First-principles data

Calculations on Ca2NbSnO6 [I4/m, No. 87] with DFT-PBEsol yield a N(E) within ~0.2 eV of EF of 0.315 states/eV per atom. With MS2, we obtain for W2MoC3 [P-6m2, No. 187] a N(E) within ~0.2 eV of EF of 0.169 states/eV per atom. Calculations on Sc2TaBiN4 [P-6m2, No. 187] (+3% uniaxial strain along [1-100]) with DFT-PBE yield a N(E) within ~0.2 eV of EF of 0.255 states/eV per atom, an E_strain of 9.836 meV atom⁻¹ and a tension-positive uniaxial stress of 8.557 GPa. With DFT (r2SCAN), we obtain for ErAuAl [F-43m, No. 216] a N(E) within ~0.2 eV of EF of 1.242 states/eV per atom, an average Fermi velocity of 2.291 10⁵ m/s, an electron spin polarization in an energy window around EF of -26.63 % and a maximum atom-resolved spin moment of 2.903 μ_B. With AM05, we obtain for MgCd [Pm-3m] a N(E) within ~0.2 eV of EF of 0.343 states/eV per atom. With DFT-PBE, we obtain for Zr3Nb3C4 [P-3m1] (at 5 GPa) a N(E) within ~0.2 eV of EF of 0.458 states/eV per atom. With DFT-PBE, we obtain for Ta3Nb3Pb2 [R32] (+1.2% biaxial strain in the (0001) plane) a N(E) within ~0.2 eV of EF of 1.025 states/eV per atom, an E_strain of 1.332 meV atom⁻¹ and a mean biaxial stress (tension positive) of 1.527 GPa. Calculations on rock-salt ZrN [Fm-3m, No. 225] with DFT (r2SCAN) yield a N(E) within ~0.2 eV of EF of 0.324 states/eV per atom and an average Fermi velocity of 10.49 10⁵ m/s. Calculations on Au2Cu2In3Sn [Pmm2, No. 25] with PW91 yield a N(E) within ~0.2 eV of EF of 0.332 states/eV per atom. Calculations on tetragonal WSi2 [I4/mmm] with WC yield a N(E) within ~0.2 eV of EF of 0.083 states/eV per atom. Calculations on HfMoCN [P3m1] (-3.6% biaxial strain in the (0001) plane, other dimensions held) with optB86b-vdW yield a N(E) within ~0.2 eV of EF of 0.773 states/eV per atom and an average Fermi velocity of 2.977 10⁵ m/s. With DFT-PBEsol, we obtain for InB2N2P [Imm2] a N(E) within ~0.2 eV of EF of 0.085 states/eV per atom. With DFT-PBEsol, we obtain for PtPd2NiSi4 [P4mm, No. 99] (-3.6% biaxial strain in the (001) plane, other dimensions held) (remark: doubtful: the k-mesh, or the interpolation on it, may be too coarse) a N(E) within ~0.2 eV of EF of 0.252 states/eV per atom. Calculations on Ta2Rh [I4/mcm, No. 140] with BLYP yield a N(E) within ~0.2 eV of EF of 0.820 states/eV per atom. With DFT (LDA), we obtain for rock-salt SnSb [Fm-3m] (+3% biaxial strain in the (001) plane) a N(E) within ~0.2 eV of EF of 0.485 states/eV per atom, an average Fermi velocity of 12.73 10⁵ m/s, an E_strain of 22.95 meV atom⁻¹ and a mean biaxial stress (tension positive) of 3.995 GPa. With DFT-PBE, we obtain for TiWC [P3m1, No. 156] a N(E) within ~0.2 eV of EF of 0.328 states/eV per atom, an average Fermi velocity of 2.192 10⁵ m/s, a direction-averaged ωp of 1.639 eV, an unscreened plasma energy in the basal plane of 1.538 eV, a c-axis Drude plasma frequency of 1.825 eV and an orientation-averaged ρλ product of 46.28 10⁻¹⁶ Ω m². Calculations on B2NSb [Cm, No. 8] with DFT (r2SCAN) yield a N(E) within ~0.2 eV of EF of 0.247 states/eV per atom and an average Fermi velocity of 7.240 10⁵ m/s. With DFT (r2SCAN), we obtain for MgAu3 [Pm-3m, No. 221] a N(E) within ~0.2 eV of EF of 0.305 states/eV per atom. With DFT (r2SCAN), we obtain for Ge3C [P2/m, No. 10] (-1.2% biaxial strain in the (001) plane) a N(E) within ~0.2 eV of EF of 0.140 states/eV per atom, an E_strain of 3.045 meV atom⁻¹ and a mean biaxial stress (tension positive) of -2.333 GPa. With DFT-PBE, we obtain for ZnCo3C [Pm-3m, No. 221] a N(E) within ~0.2 eV of EF of 0.753 states/eV per atom, an electron spin polarization in an energy window around EF of -57.83 % and a maximum atom-resolved spin moment of 0.381 μ_B. Calculations on Hf2TiC3 [P-3m1, No. 164] (+1.5% biaxial strain in the (0001) plane) with DFT-PBE yield a N(E) within ~0.2 eV of EF of 0.151 states/eV per atom, an E_strain of 8.180 meV atom⁻¹ and a mean biaxial stress (tension positive) of 7.450 GPa. With DFT-PBEsol, we obtain for SmRuSi [P4/nmm] (+0.8% biaxial strain in the (001) plane) a N(E) within ~0.2 eV of EF of 3.685 states/eV per atom, an electron spin polarization in an energy window around EF of 91.57 %, a maximum atom-resolved spin moment of 5.496 μ_B, an E_strain of 1.348 meV atom⁻¹ and a mean biaxial stress (tension positive) of 1.558 GPa. With DFT (LDA), we obtain for CaCuO2 [P4/mmm] (+3.6% biaxial strain in the (001) plane) a N(E) within ~0.2 eV of EF of 0.204 states/eV per atom, an average Fermi velocity of 5.956 10⁵ m/s, an E_strain of 41.47 meV atom⁻¹ and a mean biaxial stress (tension positive) of 16.05 GPa. Calculations on GePbCSn [P3m1, No. 156] (+1.5% biaxial strain in the (0001) plane) with RPBE (remark: doubtful) yield a N(E) within ~0.2 eV of EF of 0.267 states/eV per atom and an average Fermi velocity of 3.152 10⁵ m/s. Calculations on LaRh3Ga2 [P6/mmm, No. 191] (-2% biaxial strain in the (0001) plane) with DFT-PBE (remark: doubtful: the k-mesh, or the interpolation on it, may be too coarse) yield a N(E) within ~0.2 eV of EF of 0.598 states/eV per atom. Calculations on MnAl2B6 [C2/m, No. 12] with DFT-PBE yield a N(E) within ~0.2 eV of EF of 0.272 states/eV per atom, an electron spin polarization in an energy window around EF of 10.99 % and a maximum atom-resolved spin moment of 2.110 μ_B. Calculations on ZnB2CSi [Pmn21, No. 31] (at 6 GPa) with DFT (LDA) yield a N(E) within ~0.2 eV of EF of 0.169 states/eV per atom. Calculations on Hf2TiMoSi4 [Pmmm] with DFT-PBE yield a N(E) within ~0.2 eV of EF of 0.602 states/eV per atom. With DFT-PBEsol, we obtain for ZrSi [P63/mmc, No. 194] (+0.8% biaxial strain in the (0001) plane) (remark: doubtful: the k-mesh, or the interpolation on it, may be too coarse) a N(E) within ~0.2 eV of EF of 0.362 states/eV per atom and an average Fermi velocity of 4.027 10⁵ m/s. Calculations on δ-TiH2 [Fm-3m, No. 225] with DFT-PBE yield a N(E) within ~0.2 eV of EF of 0.586 states/eV per atom and an average Fermi velocity of 1.890 10⁵ m/s. Calculations on Zn2SSe [P4/mmm, No. 123] with DFT (LDA) yield a N(E) within ~0.2 eV of EF of 0.243 states/eV per atom, a G_Hill of 46.79 GPa, a VRH Young's modulus of 121.1 GPa, a second-order elastic constant C11 of 157.4 GPa, a second-order elastic constant C12 of 69.90 GPa and a second-order elastic constant C13 of 67.93 GPa. With r2SCAN+rVV10, we obtain for ZrWSe3Te [P3m1, No. 156] a N(E) within ~0.2 eV of EF of 0.360 states/eV per atom.